Simulation summary

La₂Au₄GaGe₃ (P4̄m2, tetragonal), Tl atom occupying a Ga lattice site, 1 in 4 | r²SCAN+SOC (remark: doubtful: it includes the strain energy of another functional's geometry) | substitution energy E_sub: 1.02 eV
In3Ga2P3Sb2 (Cm), (010) surface, 6.3 Å film | PBEsol | E_vac − E_CBM: 4.73 eV
Lu₅Si₃O (Fmmm, orthorhombic), neutral missing Lu atom (17-fold site), 36-atom cell, from the pure elements | MACE-MPA-0 (machine-learned potential) | energy of formation: 2.57 eV
La₂PTe (R3̄m, rhombohedral) | OFR2 | DOS near E_F (about ±0.4 eV): 0.433 states/eV per atom